Simulation summary

trigonal ZrMoS3Te [P3m1, no. 156]
functional: HSE06
mean density of states in a window of roughly ±0.2 eV centred on E_F: 0.265 states/eV per atom

tetragonal IrAu3 [I4/mmm, no. 139]
functional: HSE06
mean density of states in a window of roughly ±0.2 eV centred on E_F: 0.608 states/eV per atom
Fermi velocity averaged over the Fermi surface: 3.286 10⁵ m/s

B2 CoFe, (111) in-plane biaxial strain of -3%
functional: LDA
mean density of states in a window of roughly ±0.2 eV centred on E_F: 0.958 states/eV per atom
Fermi velocity averaged over the Fermi surface: 3.098 10⁵ m/s
DOS spin polarization near E_F: -63.58 %
highest spin magnetic moment among all atomic sites: 2.506 μ_B
strain energy E_s: 33.94 meV atom⁻¹
mean in-plane normal stress in the tension-positive convention: -16.57 GPa
measured: unstrained CoFe (ordered CsCl type, Pm-3m): ordered moment 3.05 μB (for Fe, approximate)

ZrTiZn [P4/mmm]
functional: r2SCAN
mean density of states in a window of roughly ±0.2 eV centred on E_F: 0.950 states/eV per atom
direction-averaged Drude plasma frequency: 3.463 eV
in-plane Drude plasma frequency: 3.780 eV
c-axis Drude plasma frequency: 2.724 eV
product of resistivity and electron mean free path, averaged over directions: 12.83 10⁻¹⁶ Ω m²
bulk resistivity × MFP, basal plane: 10.93 10⁻¹⁶ Ω m²

BaPdAg2 [R-3m]
functional: LDA
mean density of states in a window of roughly ±0.2 eV centred on E_F: 0.461 states/eV per atom
Fermi velocity averaged over the Fermi surface: 5.839 10⁵ m/s

Ir2Si3 [P-3m1]
functional: PBEsol
mean density of states in a window of roughly ±0.2 eV centred on E_F: 0.230 states/eV per atom
Hill-averaged shear modulus G_H: 65.92 GPa
E_VRH: 180.0 GPa
C11: 304.2 GPa
C12: 194.4 GPa
C13: 170.5 GPa

cubic CaLaAgCu [F-43m, no. 216]
functional: WC
mean density of states in a window of roughly ±0.2 eV centred on E_F: 0.765 states/eV per atom
Fermi velocity averaged over the Fermi surface: 4.194 10⁵ m/s

monoclinic Y2Co2RhGe [C2/m, no. 12]
functional: HSE06
mean density of states in a window of roughly ±0.2 eV centred on E_F: 0.523 states/eV per atom

monoclinic VNb2N3 [Cm, no. 8], with the lattice vectors of TaNb2N3
functional: HISS
mean density of states in a window of roughly ±0.2 eV centred on E_F: 0.036 states/eV per atom

monoclinic Mg2ScPd2 [C2/m, no. 12], uniaxial strain ∥ [001]: +1.6%, transverse dimensions constant
functional: PBEsol
mean density of states in a window of roughly ±0.2 eV centred on E_F: 0.526 states/eV per atom
strain energy E_s: 1.939 meV atom⁻¹
axial stress under uniaxial loading (tensile positive): 1.895 GPa

hexagonal Hf6NiSb2 [P-62m, no. 189], with the lattice vectors of Hf6NiGa2
functional: WC
mean density of states in a window of roughly ±0.2 eV centred on E_F: 0.546 states/eV per atom

rhombohedral TiSe2 [R-3m, no. 166]
functional: rVV10
mean density of states in a window of roughly ±0.2 eV centred on E_F: 0.311 states/eV per atom
Fermi velocity averaged over the Fermi surface: 3.571 10⁵ m/s

YLaAgCu [F-43m]
functional: HSEsol
mean density of states in a window of roughly ±0.2 eV centred on E_F: 0.538 states/eV per atom

orthorhombic FeAu5 [Cmmm, no. 65]
functional: PBEsol
mean density of states in a window of roughly ±0.2 eV centred on E_F: 0.856 states/eV per atom
DOS spin polarization near E_F: -66.84 %
highest spin magnetic moment among all atomic sites: 3.153 μ_B

BaYTe2 [P4/mmm]
functional: r2SCAN
mean density of states in a window of roughly ±0.2 eV centred on E_F: 0.438 states/eV per atom
Fermi velocity averaged over the Fermi surface: 6.239 10⁵ m/s
direction-averaged Drude plasma frequency: 3.733 eV
in-plane Drude plasma frequency: 3.767 eV
c-axis Drude plasma frequency: 3.666 eV
product of resistivity and electron mean free path, averaged over directions: 23.73 10⁻¹⁶ Ω m²

orthorhombic Au2ScF5 [Immm, no. 71], P = 6 GPa
functional: PBEsol
mean density of states in a window of roughly ±0.2 eV centred on E_F: 0.379 states/eV per atom

tetragonal Pt3Ni2Au [P4/mmm, no. 123]
functional: AM05
mean density of states in a window of roughly ±0.2 eV centred on E_F: 1.306 states/eV per atom
DOS spin polarization near E_F: -39.23 %
highest spin magnetic moment among all atomic sites: 0.689 μ_B

orthorhombic PtAsS [Pmn2_1, no. 31]
functional: PBEsol
mean density of states in a window of roughly ±0.2 eV centred on E_F: 0.572 states/eV per atom
Hill-averaged shear modulus G_H: 38.33 GPa
E_VRH: 105.2 GPa
direction-averaged Drude plasma frequency: 4.240 eV
product of resistivity and electron mean free path, averaged over directions: 13.68 10⁻¹⁶ Ω m²
Voigt-Reuss-Hill Poisson ratio ν_VRH: 0.373

trigonal Ga2AlN2P [P3m1, no. 156], (11-20) in-plane biaxial strain of +1%
functional: HSE06
mean density of states in a window of roughly ±0.2 eV centred on E_F: 0.044 states/eV per atom

rhombohedral Na2CuSnCl6 [R3, no. 146]
functional: LDA
mean density of states in a window of roughly ±0.2 eV centred on E_F: 0.208 states/eV per atom

hexagonal Ag5Sn [P-62m, no. 189], +2% biaxial strain in (0001), no Poisson relaxation
functional: PBEsol
mean density of states in a window of roughly ±0.2 eV centred on E_F: 0.324 states/eV per atom
mean in-plane normal stress in the tension-positive convention: 4.312 GPa

orthorhombic Nb5Mo3 [Cmmm, no. 65]
functional: PBEsol
mean density of states in a window of roughly ±0.2 eV centred on E_F: 0.786 states/eV per atom
Hill-averaged shear modulus G_H: 68.82 GPa
E_VRH: 186.8 GPa
Voigt-Reuss-Hill Poisson ratio ν_VRH: 0.357
longitudinal sound velocity v_l (polycrystalline): 5.730 km/s
transverse sound velocity v_t of the polycrystalline aggregate: 2.701 km/s

rhombohedral Ba2MgPd [R3m, no. 160]
functional: SG4
mean density of states in a window of roughly ±0.2 eV centred on E_F: 0.697 states/eV per atom
Fermi velocity averaged over the Fermi surface: 3.333 10⁵ m/s

orthorhombic B4AlSb3As2 [Imm2, no. 44], uniaxial strain ∥ [001]: +2.25%, transverse dimensions constant
functional: r2SCAN
mean density of states in a window of roughly ±0.2 eV centred on E_F: 0.063 states/eV per atom
strain energy E_s: 4.870 meV atom⁻¹
axial stress under uniaxial loading (tensile positive): 3.802 GPa

δ′-NbN [P6_3/mmc, no. 194], uniaxial strain ∥ [0001]: +1.6%, transverse dimensions constant
functional: HSE12
mean density of states in a window of roughly ±0.2 eV centred on E_F: 0.108 states/eV per atom
strain energy E_s: 6.114 meV atom⁻¹
axial stress under uniaxial loading (tensile positive): 11.44 GPa

tetragonal Cr2In [I4/mmm, no. 139]
functional: PBEsol
mean density of states in a window of roughly ±0.2 eV centred on E_F: 0.910 states/eV per atom
Fermi velocity averaged over the Fermi surface: 2.854 10⁵ m/s
Hill-averaged shear modulus G_H: 88.56 GPa
E_VRH: 227.5 GPa
C11: 312.0 GPa
C12: 114.0 GPa

monoclinic Ca2N2S [C2/c, no. 15]
functional: r2SCAN
mean density of states in a window of roughly ±0.2 eV centred on E_F: 0.470 states/eV per atom

TiRhGe [P-62m]
functional: r2SCAN
mean density of states in a window of roughly ±0.2 eV centred on E_F: 0.811 states/eV per atom

tetragonal SrCd2Ge2 [I4/mmm, no. 139]
functional: PBEsol+D3
mean density of states in a window of roughly ±0.2 eV centred on E_F: 0.410 states/eV per atom

tetragonal LaRhP [I4_1md, no. 109]
functional: PBEsol
mean density of states in a window of roughly ±0.2 eV centred on E_F: 0.556 states/eV per atom

trigonal Pt3Ag2 [P-3m1, no. 164]
functional: HSE06
mean density of states in a window of roughly ±0.2 eV centred on E_F: 0.505 states/eV per atom

orthorhombic CsCoS2 [Immm, no. 71], uniaxial strain ∥ [001]: -3.6%, transverse dimensions constant
functional: r2SCAN
mean density of states in a window of roughly ±0.2 eV centred on E_F: 0.429 states/eV per atom
DOS spin polarization near E_F: 59.42 %
highest spin magnetic moment among all atomic sites: 2.499 μ_B
strain energy E_s: 3.124 meV atom⁻¹
axial stress under uniaxial loading (tensile positive): -0.960 GPa